- CH3Cl on the (0001) surface of cobalt: rev-vdW-DF2 (remark: this method missed its lab check) adsorption energy (negative if bound) -0.47 eV, formation energy (against CH4(g), HCl(g) and H2(g)) 0.38 eV
- Lu3Ru (#62), at the r2SCAN equilibrium geometry, lattice constants ordered c < a < b: DFT (r2SCAN) ballistic conductance per area (across the (111) plane) 0.191 ×10¹⁵ S/m²
- wurtzite-type Al0.75Sc0.25N with gallium substituted on 8.33% of the cation sites, unstressed, disorder represented by a single Al32Sc12Ga4N48 quasirandom cell: DFT (PBEsol) (remark: the same calculation in r2SCAN+rVV10 missed its lab check) optical permittivity perpendicular to c 5.30, optical permittivity along c 5.57
- asymmetric 90° grain boundary (1 0 0)/(0 1 0) in δ-Ni2Si: DFT (r2SCAN) (remark: not checked against measurements) grain boundary energy 0.98 J/m²
- gas-phase dissociative electron attachment e⁻ + Co(MeCp) → Co⁻ + MeCp: ωB97M-V//ωB97X-D3(BJ) (remark: not checked against measurements) thermochemical threshold energy at 0 K 1.92 eV
- scission of surface-bound Mo(C2H5)F2 into surface-bound MoF2 and C2H5 on Mo(110): rev-vdW-DF2 (remark: this method puts whole depositions too far uphill) reaction energy (each species adsorbed separately) -0.72 eV
- diamond cubic Si (Fd-3m), Mn on Si's site, charge -2, spin 5/2, about Td symmetry, nucleus: Mn with 4 Si at 2.43 to 2.44 Å, part of the defect and with the most spin: r²SCAN on HSE06 geometries (remark: transition-metal guests' couplings missed their lab check; the orbital term is left out, and may be large) isotropic ⁵⁵Mn hyperfine coupling a 2.51 MHz, axial ⁵⁵Mn hyperfine coupling b (A∥ = a + 2b) 0.00 MHz
- the aqueous cleavage of the Zr-O bond of Zr(OH)3-OSi(OH)3 (a cluster model of a silicate of Zr) by acid hydrolysis with H3O⁺, 3 further explicit waters, etchant at 1 mol/L, hydrolysis: LC-ωPBE-D3(BJ)/SMD//B3LYP-D4 (remark: this method missed its lab check; the change with temperature is unreliable; the metal has fewer neighbors than in many solids, so may react far more easily than its film; the metal may hold too few waters; ωB97M-V's barriers on metals are below measured ones; forms with a further bridge, which can be much lower, were left out) log10 of the Eyring rate per bond in s⁻¹ (80 °C, 1 mol/L of etchant) 3.8, log10 of the Eyring rate per bond in s⁻¹ (160 °C, 1 mol/L of etchant) 5.3
- gaseous Ta(NtBu)(NH2)3, name: triamido(tert-butylimido)tantalum: ωB97M-V//ωB97X-D3(BJ) (remark: the ion is at best metastable) Ta 5d share of the extra electron's orbital in the relaxed anion 68 %, Ta 6s share of the extra electron's orbital in the relaxed anion 13 %, H 1s share of the extra electron's orbital in the relaxed anion 8 %, share of the extra electron's orbital in the relaxed anion that lies outside the free atoms' occupied shells 5 %, root-mean-square radius of the extra electron's orbital in the relaxed anion 1.9 Å
- GaN, fluorine atom occupying a nitrogen lattice site paired with the hydrogen interstitial, lowest-energy configuration for each charge state: DD-r²SCAN (remark: not checked against measurements) relaxation volume (charge +1, Fermi level at the valence band top) 8.8 Å³, relaxation volume (charge +1, Fermi level at the conduction band bottom) 14.8 Å³, slope of the formation energy with tensile biaxial strain in the (001) plane (charge +1, Fermi level at the valence band top) -185 meV/%, slope of the formation energy with tensile strain under uniaxial stress along [100] (charge +1, Fermi level at the valence band top, minimum over orientations) -102 meV/%, slope of the formation energy with tensile strain under uniaxial stress along [100] (charge +1, Fermi level at the valence band top, maximum over orientations) -3 meV/%
- Ru (#194), (20-21) face, vicinal surface without reconstruction, (10-10) terraces ending in two closely spaced planes, edge termination most favoured by PBEsol, whose most undercoordinated atom is 8-coordinate Ru: r²SCAN+rVV10 on rescaled PBEsol geometries (remark: not checked against measurements) surface energy 3.62 J/m2
- single Ti adatom on a free monolayer of MoS2, with one top S in 16 missing, no chemical reaction with the support: rev-vdW-DF2 (remark: the same calculation in r2SCAN+rVV10 missed its lab check) binding energy against the free atom (positive if bound) 5.55 eV
- organosilicate glass (SiCOH) with CH3/Si = 1/3 (Si30C10O55H30 model), one H2O molecule, bottleneck of one cell, ring = 13 Si + 13 O, d(bottleneck center–nearest atom) = 1.35 Å in the unperturbed host, guest–host d_min = 1.80 Å for H···O: r²SCAN+rVV10 (remark: not checked against measurements; the glass is a bond-switching model; one of the path's saddles is unconfirmed, so the barrier may be too low; a lower path may be missing) barrier to permeation (highest point of the easiest path through the glass, relative to the free gas) -0.03 eV, barrier to diffusion (highest point of the easiest path through the glass, relative to the lowest site) 0.48 eV, zero-point correction to the barrier to permeation 0.09 eV
- (2×2)-O_fcc/Ir(111) at θ_O = 0.25, N atom (bonded to 2 C and Hf, and to Ir of the surface; one of 2 alike) of intact adsorbed Hf(NMe2)4, surface coverage 0.98 nm⁻²: r²SCAN+rVV10 bond length N-C 1.48 Å, bond length N-Hf 2.38 Å, bond length N-Ir (to the surface) 2.18 Å, height above the adsorbate-free surface's top heavy atom 1.1 Å
- the reaction CH2CHCH2* → CH2CHCH* + H* on Si-terminated MnP-type RhSi(011) (axes b < a < c): harmonic transition-state theory on r²SCAN+rVV10//rev-vdW-DF2 (remark: the same calculation in rev-vdW-DF2 missed its lab check on barriers) log10 of the forward rate constant in s⁻¹ (200 °C) 3.1, log10 of the forward rate constant in s⁻¹ (300 °C) 4.8, log10 of the forward rate constant in s⁻¹ (400 °C) 5.9, log10 of the backward rate constant in s⁻¹ (300 °C, per site at unit coverages) 5.0
- the reaction NH3* + Cl* → NH2* + HCl* on Al-terminated Al3Ta(110): harmonic transition-state theory on r²SCAN+rVV10//rev-vdW-DF2 (remark: the same calculation in rev-vdW-DF2 missed its lab check on barriers) log10 of the backward rate constant in s⁻¹ (300 °C, per site at unit coverages) 8.8
- O vacancy near the interface of amorphous HfO2 on single-layer WSe2, a-HfO2 side, 1.5 Å from interface 2, site with 3 Hf nearest neighbors: TASK (remark: one site in one model; one charge is only metastable; a nearby site is lower; a lower state of another sort isn't counted; a lower structure may be missing; the same calculation in HSE06 missed its lab check) transition level above valence band of monolayer WSe2 (+2/+1) 2.04 eV
- an isolated pair of neutral Cr and Zn atoms, lowest electronic state found, classical scattering by the repulsive part of the potential, by centre-of-mass energy: scalar-relativistic CCSD(T) (remark: not checked against measurements; less sure, as one determinant describes the pair poorly) momentum-transfer cross section (at 100 eV) 3.51 Å², momentum-transfer cross section (at 300 eV) 2.07 Å², momentum-transfer cross section (at 1000 eV) 1.07 Å², momentum-transfer cross section (at 3000 eV) 0.562 Å²
- transformation of Si(OH)2(CH3)(NHSiH3) + H3PO4 into Si(OH)2(CH3)(OP(O)(OH)2) + SiH3(NH2) with H2O as the solvent, 1 M undissociated species in pure water, implicit solvent only: DLPNO-CCSD(T)/CBS//B3LYP-D4 plus ωB97M-V/SMD solvation (remark: checked against only a few measurements) Gibbs energy of reaction at 25 °C -37.2 kJ/mol
- V_O defect in the interface region of a-ZrO2 on a-Al2O3, a-Al2O3 side, 3.0 Å from interface 1, site with 3 Al nearest neighbors: TASK (remark: one site in one model; a metastable level in HSE06; the glass itself may hold the carrier; not converged with the cell's size; a lower structure may be missing; the same calculation in HSE06 missed its lab check) transition level above valence band of amorphous ZrO2 (+2/+1) 4.24 eV
- amorphous multicomponent oxide with In, Ga and Zn cations in a mole ratio of 5:1:3, O atom (bonded to 3 In; 3.25 Å from the defect) at an O vacancy (charge 0; the missing O was bonded to 4 In; nearest metals In at 1.8 Å, In at 2.2 Å, In at 2.3 Å, In at 2.5 Å and In at 3.7 Å): DFT (r2SCAN) (remark: not checked against measurements; a learned potential made the glass; with the core hole its sign may differ) initial-state O 1s binding-energy shift (relative to its element's mean in the defect-free film) -0.44 eV, initial-state O 1s binding-energy shift (relative to the same atom without the defect) 0.08 eV
- amorphous SiO2 surface with an OH density of 4.1 nm⁻², reaction [C4H9O3P]H* + MoOCl4 → [C4H9O3P]MoOCl3* + HCl at a full inhibitor layer of butylphosphonic acid (bound by BuPO3H2 + OH* → PC4H10O3* + H2O; 3.4 per nm²), surface cell area 1.45 nm², p = 10 Pa: transition-state theory on rev-vdW-DF2//r²SCAN+rVV10 (remark: not checked against measurements; an unconfirmed saddle; one patch of a glass that a learned potential made; the slab has a lower form; with estimated vibrations) Arrhenius activation energy of the reaction from the adsorbed state (400 °C) 0.81 eV, log10 of the rate constant of the reaction from the adsorbed state in s⁻¹ (400 °C) 6.5, log10 of the reaction probability per collision (400 °C) -6.9
- WSi2 (I4/mmm), Ru migration by the interstitial mechanism: RPBE on r²SCAN geometries (remark: not checked against measurements; may not be converged with the cell's size) solution energy at the highest saddle (against bulk Ru) 7.69 eV
- unsupported 6-cation-layer (001) slab cleaved from ferroelectric o-HfO2 (Pca21), polar axis [001], adsorbates: F⁻ (positive face) and H⁺ (negative face), 1 each per 26 Å²: LDA on r²SCAN+rVV10 geometries (remark: not checked against measurements) surface energy (mean of both faces, relative to the crystal and free HF at 0 K) 1.33 J/m2, energy relative to the bulk monoclinic (P21/c) phase and free HF at 0 K 410.6 meV per cation, energy of the crystal that it was cut from relative to the bulk monoclinic (P21/c) phase 48.6 meV per cation
- zircon (ZrSiO4), indium atom occupying a zirconium lattice site: r²SCAN with HSE06 band edges + a polaron self-interaction correction (remark: the host's gap may be too narrow; this method missed its lab check) transition level above valence band (0/-1) 0.89 eV, transition level below conduction band (0/-1) 5.56 eV
- chlorinated α-Al2O3(0001), with 5.1 terminal Cl and 5.1 bridging OH per nm², etch step *AlCl + *OH + HCl(g) → *AlCl-Cl + H2O(g) (HCl turning OH into H2O), 1.37 nm² slab cell: RPBE//r²SCAN+rVV10 (remark: not checked against measurements; includes a rearrangement after desorption; the product is barely a minimum) desorption energy of the gaseous product -0.60 eV
- amorphous In-Zn oxide (In:Zn = 1:2), In atom (neighbours O at 2.08, 2.08, 2.10 and 2.36 Å; H at 1.96 and 2.10 Å; nearest metal Zn at 2.96 Å; 1.91 Å from the defect) at an O vacancy holding two H (charge +1; as two H on metals; the missing O was bonded to 1 In and 3 Zn; nearest metals Zn at 1.7 Å, In at 1.9 Å, Zn at 2.2 Å, Zn at 2.7 Å and In at 3.2 Å): DFT (r2SCAN) (remark: a learned potential made the glass; this form is never the stable one in HSE06) net s spin on the atom (in its PAW sphere) -0.007 electrons, net p spin on the atom (in its PAW sphere) -0.003 electrons, net d spin on the atom (in its PAW sphere) 0.016 electrons
- Cu2O(100) with 5.6 bridging OH per nm² (a model of copper's native oxide), tricarbonyl(trimethylenemethane)ruthenium adsorbed on a full inhibitor layer of acetylacetone (enol) (bound by Hacac + OH* → C5H7O2* + H2O; 2.8 per nm²), less one molecule per cell,, 1.43 nm² cell, gas at 10 Pa: transition-state theory on optB88-vdW//r²SCAN+rVV10 (remark: not checked against measurements; with estimated vibrations) log10 of the equilibrium fractional coverage by the intact molecule, ignoring reactions (250 °C) -6.7
- BCl3 on the (111) surface of copper: rev-vdW-DF2 (remark: this method missed its lab check on binding energies) harmonic free energy of adsorption at 10 Pa (200 °C) 0.77 eV, harmonic free energy of adsorption at 10 Pa (300 °C) 1.00 eV, harmonic free energy of adsorption at 10 Pa (400 °C) 1.23 eV
- beta-Si3N4 (#176), germanium atom occupying a silicon lattice site paired with a phosphorus atom occupying a silicon lattice site, charge -1, atom: Ge with 4 N at 1.82 to 1.86 Å, part of the defect: HSE06 ΔSCF on r²SCAN geometries (remark: such values missed their lab check) core-level Ge 2p binding-energy shift (relative to Ge on Si's site at charge 0) -0.42 eV
- amorphous InGaZnO4 of low density (5.24 g/cm³), O atom (bonded to 2 Ga and 1 Zn at 1.81 to 1.95 Å), defect-free, quenched sample 1: HSE06 on r²SCAN geometries (remark: such values missed their lab check; a learned potential made the glass) quadrupole coupling C_Q of ¹⁷O 5.37 MHz
- isolated neutral Li–Ar diatomic system, lowest unrestricted SCF solution located: scalar-relativistic r²SCAN net number of unpaired spins (1.2 Å apart) 1, net number of unpaired spins (1.3 Å apart) 1, net number of unpaired spins (1.4 Å apart) 1, net number of unpaired spins (1.5 Å apart) 1, net number of unpaired spins (1.6 Å apart) 1, net number of unpaired spins (1.8 Å apart) 1